{"formula": "tungsten boride W3B16", "sg": "P3m1", "xc": "GGA-PBE", "total magnetic moment per atom [μB/atom]": 0.00}
{"formula": "sodium indium sulfide NaInS2", "sg": "R-3m", "xc": "r²SCAN", "clamped-ion permittivity ε∞ computed with the r2SCAN functional": 5.34}
{"formula": "sodium manganese oxide Na4Mn3O8", "sg": "F222", "xc": "r²SCAN+U", "maximum on-site magnetic moment [Bohr magnetons]": 2.72, "μ_0M_s [T]": 0.68, "energetic preference for ferromagnetism over the lowest-lying alternative ordering [meV per magnetic atom]": 1}
{"formula": "strontium calcium nitride SrCa2N2", "sg": "P-3m1", "xc": "AFQMC on cohesion (against r²SCAN)", "cohesive energy correction ΔE_coh from AFQMC [eV per atom]": -0.23}